the gas-phase ligand exchange SiF4 + Al(CH3)2Cl → SiClF3 + Al(CH3)2F
functional: ωB97X-D3(BJ)
Δ_rS(298 K, 1 bar): 15.0 J/(mol K)
zero-point energy correction to the reaction enthalpy: -1.4 kJ/mol

hydroxylated monoclinic ZrO2(-111), with 4.5 bridging OH per nm², surface Zr atom (bonded to 6 O, and to N of the adsorbate; 1.2 Å below the adsorbate-free surface's top heavy atom) beside the adsorbed product of the step O-Hf(C5H5)(NMe2)2* + H2O → O-Hf(C5H5)(NMe2)(OH)* + HNMe2 (earlier: HfCp(NMe2)3 binds at O-H and loses NMe2 as HNMe2), coverage 0.75 per nm²
functional: PBEsol ΔSCF on r2SCAN+rVV10 geometries
remark: its lab check passed, but had no case like this; the product may have lower forms; less sure for a transition metal in a compound
XPS chemical shift of Zr 3d5/2 from the substrate component: 0.17 eV

SiClN(CH3)2* decomposition to SiN(CH3)2* + Cl* on the Si termination of C49-TiSi2(021) in the a < c < b cell setting
functional: r2SCAN+rVV10//rev-vdW-DF2
remark: the same calculation in rev-vdW-DF2 missed its lab check
energy barrier for the surface reaction from the adsorbed initial state: 0.68 eV

4H-silicon carbide (P63mc), Cu replacing Si, 4H polytype, charge -2, spin 1/2, on the hexagonal site of Si, about Cs symmetry, nucleus: Si with 4 C at 1.85 to 1.91 Å, 3.05 Å from the atom with the most spin, mean of 2 alike
functional: DD-PBE0 on HSE06 geometries
remark: rough, as it's sensitive to the k-mesh; the isotropic part lacks core polarization
²⁹Si Fermi contact term: 10.2 MHz
silicon-29 dipolar hyperfine coupling constant (A∥ − A_iso)/2: -1.21 MHz

the aqueous oxidation of the Si-Si bond of SiH2(OH)-Si(SiH3)2GeH3 (a cluster model of SiGe) by HO2⁻, 3 further explicit waters, etchant at 1 mol/L, multistep oxidation
functional: PBE0-D3(BJ)/SMD//B3LYP-D4
remark: this method missed its lab check; the change with temperature is unreliable
log10 of the Eyring rate constant per bond (s⁻¹) at 80 °C and 1 M etchant: 7.7

isolated neutral N–In atom pair, lowest electronic state found, head-on collision, by centre-of-mass energy
functional: scalar-relativistic ωB97M-V
remark: not checked against measurements
internuclear separation at closest approach for E = 1000 eV: 0.4443 Å
internuclear separation at closest approach for E = 3000 eV: 0.2852 Å

CO adsorbate on the silicon-terminated (112) face of tetragonal-phase MoSi2
functional: optB88-vdW//rev-vdW-DF2
remark: the same calculation in rev-vdW-DF2 missed its lab check on binding energies
harmonic ΔG_ads at 200 °C, 10 Pa: 0.44 eV
harmonic ΔG_ads at 300 °C, 10 Pa: 0.67 eV
harmonic ΔG_ads at 400 °C, 10 Pa: 0.90 eV

interstitial F at the coincidence interface of Si-terminated CoSi2(111) with two sheets of graphene, most stable interstitial site, one solute atom per 1.10 nm², matched at 3:7 surface cells, rotated by 10.9°, graphene strained by 0.1% and 0.1%
functional: r2SCAN+rVV10
remark: not checked against measurements; an idealized interface, with no sites tried inside the graphene
segregation energy referenced to an interstitial site in bulk CoSi2 (negative values favor segregation): -3.92 eV

wurtzite zinc oxide (P63mc), La replacing Zn, charge +1, no free-carrier scattering, 1e20 defects/cm³
functional: HSE06 (partly with r2SCAN force constants) + T-matrix and Boltzmann transport
remark: the same calculation in r2SCAN missed its lab check on dopants that give free carriers; the defect's scattering is probably a little low; the longest shear waves are probably too slow
average inverse relaxation time for phonon-defect scattering at 0.5 THz (force-constant change ΔK only): 0.17 ns⁻¹
average inverse relaxation time for phonon-defect scattering at 1 THz (force-constant change ΔK only): 2.4 ns⁻¹

orthorhombic In2PtCa (Cmcm), r2SCAN structure, axes a < c < b
functional: r2SCAN + SOC
G/A (ballistic) across (001): 0.496 ×10¹⁵ S/m²
G/A (ballistic) across (100): 0.484 ×10¹⁵ S/m²
G/A (ballistic) across (010): 0.338 ×10¹⁵ S/m²
G/A (ballistic) across (110): 0.464 ×10¹⁵ S/m²
G/A (ballistic) across (101): 0.483 ×10¹⁵ S/m²
G/A (ballistic) across (011): 0.466 ×10¹⁵ S/m²

protonolysis reaction WF6 + (CH3)2NNH2 → W(CH3N(CH3)NH)F5 + HF in the gas phase
functional: ωB97M-V//ωB97X-D3(BJ)
remark: this method missed its lab check on transition metals' reaction enthalpies
Δ_rH(298 K): -8.5 kJ/mol
ΔG of reaction at 100 °C and 1 bar: -2.5 kJ/mol
ΔG of reaction at 200 °C and 1 bar: -0.7 kJ/mol
ΔG of reaction at 300 °C and 1 bar: 0.9 kJ/mol
ΔG of reaction at 400 °C and 1 bar: 2.4 kJ/mol

splitting of surface-bound AlH2(acac) into AlH2 and acac adsorbates on the Al3Sc(111) surface terminated by aluminum and scandium, acac: acetylacetonate
functional: rev-vdW-DF2
remark: this method puts whole depositions too far uphill
reaction energy relative to isolated adsorbed species, without coadsorbate interactions: -0.05 eV

zinc-blende GeSi, Co interstitial
functional: r2SCAN with HSE06 band edges
remark: a lower state may be missing; a charge may not be stable; such peaks were too low in GaN
PL band maximum ħω_max for radiative capture of a VBM hole in charge state 0: 0.68 eV

polar orthorhombic Hf0.5Zr0.5O2 (space group Pca2_1) with 12.5% of the cations replaced by Al and 12.5% by Nb, stress-free, one quasi-random Hf12Zr12Al4Nb4O64 cell
functional: r2SCAN+rVV10
effective coordination number of aluminum: 5.4
mean bond length at Al sites: 1.929 Å
effective coordination number of hafnium: 6.4
mean bond length at Hf sites: 2.112 Å
effective coordination number of zirconium: 6.3
mean bond length at Zr sites: 2.122 Å

α-cristobalite SiO2 (101) with silanol number α_OH = 4.9 nm⁻² (single silanols), N atom (in C8H21HfN2O; bonded to 2 C and Hf; one of 2 alike) of the adsorbed product of the step O-Hf(NEt2)3* + H2O → O-Hf(NEt2)2(OH)* + HNEt2 (earlier: Hf(NEt2)4 binds at O-H and loses NEt2 as HNEt2), coverage 0.61 per nm²
functional: HSE06 ΔSCF on r2SCAN+rVV10 geometries
remark: its lab check passed, but had no case like this; the product may have lower forms
N 1s BE (vs. E_vac of the adsorbate-free surface, one-point calibration to experiment): 402.62 eV

clean monoclinic HfO2(-111) surface, F atom (in F5Mo; bonded to Mo; one of 3 alike) of reacted MoF6 (split into F5Mo (on Hf and O) and F (on Hf)), coverage 0.76 per nm²
functional: HSE06 ΔSCF on r2SCAN+rVV10 geometries
remark: not checked against measurements; other products may be lower; less sure, as electrons probably drifted into a level that the hole pulls down
F 1s binding energy shift relative to F bonded to Mo in gas-phase MoF6: -2.80 eV

the gas-phase dissociative electron attachment e⁻ + BH3(SMe2) → BH2(SMe2) + H⁻
functional: CCSD(T)//ωB97X-D3(BJ)
remark: not checked against measurements
thermodynamic threshold energy at 0 K: 3.31 eV

Si dangling bond (backed by three N) near the interface of SiO2 on Si3N4, 2.0 Å into the amorphous Si3N4 from interface 1, total charge 0, reaction: Si-H → bare Si + H on a nearby anion
functional: r2SCAN + harmonic transition-state theory
remark: one path at one site in one model; only H's modes are counted; no tunnelling; not checked against measurements
KIE (k_H/k_D) of the forward reaction at 125 °C: 2.0
KIE (k_H/k_D) of the forward reaction at 400 °C: 1.7

the gas-phase reaction [Al(iPr)3]2 → 2 Al(iPr)3
functional: ωB97M(2)//PBE0-D3(BJ)
dissociation enthalpy ΔH at 298 K: 82.7 kJ/mol

non-crystalline InGaZnO4, Ga atom (bonded to 4 O; 2.50 Å from the defect) at an O vacancy (charge +2; the missing O was bonded to 1 Ga and 2 Zn; nearest metals Zn at 2.2 Å, Ga at 2.5 Å, Zn at 2.8 Å, Ga at 3.1 Å and Ga at 3.5 Å)
functional: HSE06 on r2SCAN geometries
remark: such values missed their lab check; a learned potential made the glass
⁷¹Ga quadrupolar coupling constant C_Q: 23.5 MHz

second transition state in the aqueous cleavage of the Si-H bond of Si(GeH3)(SiH3)2-H (a cluster model of SiGe) by HF, 3 further explicit waters, etchant at 1 mol/L, associative path; at this point: Si-H breaks and H transfer
functional: B3LYP-D4/C-PCM
interatomic distance r(Si-H) for the bond to the departing group: 1.847 Å
magnitude of the imaginary wavenumber: 631 cm⁻¹

gas-phase dissociation HfMeF3⁻ → HfF3⁻ + CH3
functional: ωB97M-V//ωB97X-D3(BJ)
remark: not checked against measurements
ΔE of dissociation at 0 K: 2.33 eV

Co on Ni(100) in pseudomorphic registry
functional: RPBE
remark: the same calculation in r2SCAN+rVV10 missed its lab check on wetting
wetting energy per atom for monolayer 1 (relative to unstrained bulk metal, negative if wetting is favorable): 0.13 eV
Δγ for the first monolayer, bulk-metal reference: 0.34 J/m2
cohesive energy per atom of the first monolayer on the substrate, including film–substrate bonding, vs. free atoms (positive = bound): 4.22 eV
energy per atom to bury the first monolayer beneath the top substrate layer: -0.19 eV

gaseous HfCp2H2, name: bis(cyclopentadienyl)dihydridohafnium
functional: PBE0-D3(BJ)//ωB97X-D3(BJ)
remark: not checked against measurements
vertical ionization energy: 8.65 eV
adiabatic ionization energy (rearranged cation): 6.72 eV
electron affinity (adiabatic): 0.29 eV
vertical detachment energy of the anion: 0.40 eV

otherwise H-covered Ge(001) with a (2×1) reconstruction, reaction Br* + H* → HBr(g) (recombinative desorption) at the two atoms of one dimer (Ge-Br and Ge-H), 2.56 nm² cell
functional: rev-vdW-DF2//r2SCAN+rVV10
remark: r2SCAN+rVV10 missed its lab check on barriers; the saddle may be that of another motion
forward reaction barrier, E_a,fwd: 1.60 eV
E_a,rev (from adsorbed products): 0.03 eV
maximum uphill energy along the full pathway through desorption, from any state to any later one: 1.89 eV

gaseous BF(NH2)2, name: diaminofluoroborane
functional: binary-encounter-Bethe (BEB) theory on Hartree-Fock orbitals with an ωB97M-V threshold
remark: not checked against measurements
10 eV total electron ionisation (EI) cross-section: 0.0247 Å²
12 eV total electron ionisation (EI) cross-section: 0.263 Å²
15 eV total electron ionisation (EI) cross-section: 0.763 Å²
20 eV total electron ionisation (EI) cross-section: 1.86 Å²
30 eV total electron ionisation (EI) cross-section: 4.16 Å²
50 eV total electron ionisation (EI) cross-section: 6.44 Å²

amorphous phase of In-Ga-Zn-O with 1:3:2 cation stoichiometry, Ga atom (neighbours O at 1.82, 1.88 and 1.89 Å; nearest metal Zn at 3.05 Å; 1.66 Å from the defect) with the most spin in its sphere at an O vacancy (charge +1; the missing O was bonded to 2 Ga and 1 Zn; nearest metals Ga at 1.7 Å, Zn at 2.9 Å, Ga at 3.0 Å, Ga at 3.1 Å and Ga at 3.3 Å)
functional: LAK on r2SCAN geometries
remark: a learned potential made the glass; this form is never the stable one in HSE06
atomic s spin population ρ_s in the PAW sphere: 0.154 electrons
p-electron spin moment of the atom within its PAW sphere: 0.122 electrons
d-orbital spin population in the atom's PAW sphere: -0.001 electrons

gas-phase reaction CH3N(CH3)CH2CHNCH3 → CH3NCHCH2 + N(CH3)2
functional: a collision-limit estimate on r2SCAN-D4//PBE0-D3(BJ) with Lindemann falloff
remark: not checked against measurements
log10(k_max / s⁻¹) at 300 °C in 100 Pa N2, with k_max an upper bound on the rate constant: -1.2

adsorbate-free Mo(110) surface, ordered monolayer of the thiol C6H6S (R-SH → RS* + ½ H2, R = phenyl)
functional: r2SCAN+rVV10 on rev-vdW-DF2 geometries
remark: not checked against measurements; a small difference, which magnifies errors
differential reaction energy per molecule from 3.58 to 4.09 molecules/nm² (negative = favorable): -2.4 eV
differential reaction energy per molecule from 4.09 to 4.77 molecules/nm² (negative = favorable): -3.1 eV

gas-phase reaction SiH3(OiPr) → SiH3 + OiPr
functional: a collision-limit estimate on PBE0-D3(BJ)
remark: not checked against measurements
log10 of an upper bound on the high-pressure rate constant in s⁻¹ at 200 °C: -29.9
log10 of an upper bound on the high-pressure rate constant in s⁻¹ at 300 °C: -21.5
log10 of an upper bound on the high-pressure rate constant in s⁻¹ at 400 °C: -15.6

hexagonal tantalum nitride (P-6m2), free-standing 1.88 nm thick (0001) film, 13 atomic layers, both faces Ta-terminated, 300 K, current along [1-100]
functional: PBEsol + non-self-consistent spin-orbit coupling on rescaled r2SCAN geometries
remark: not checked against measurements; functionals differ widely on its moments
width-normalized ballistic conductance at ΔE_F = -0.2 eV: 10.1 G₀/nm
width-normalized ballistic conductance at ΔE_F = -0.1 eV: 9.26 G₀/nm
width-normalized ballistic conductance at ΔE_F = +0.1 eV: 6.84 G₀/nm
width-normalized ballistic conductance at ΔE_F = +0.2 eV: 5.67 G₀/nm

aqueous cleavage of the Si-Br bond of Si(SiH3)3-Br (a cluster model of silicon after a halogen's etch) by HO2⁻ (keeping its O-O bond), 3 further explicit waters, etchant at 1 mol/L, associative path
functional: ωB97M-V/SMD//B3LYP-D4
remark: this method missed its lab check; no saddle was found, so a constrained structure stands in for it
electronic energy of transition state 1 (silicon–oxygen bond formation) referenced to the infinitely separated reactants: -27.6 kJ/mol